Crystal; Symmetry; Theory; Bulk modulus [GPa]; experimental value
BaV10O17; C2/c; r²SCAN+U; 176; -
C13H9CoNO5; No. 15; r²SCAN+rVV10; 30; -
β-MnO2; No. 136; r²SCAN+U; 250; bulk modulus 260 GPa (pyrolusite, isothermal)
CaCu2Zn4; No. 139; r2SCAN; 88; -
Sc2Ni3IrSi4; No. 115; r2SCAN; 174; -
ScAu2Zn; No. 225; r2SCAN; 122; -
BaAuSn; No. 44; r2SCAN; 47; -
V4InC3; No. 194; r2SCAN; 220; -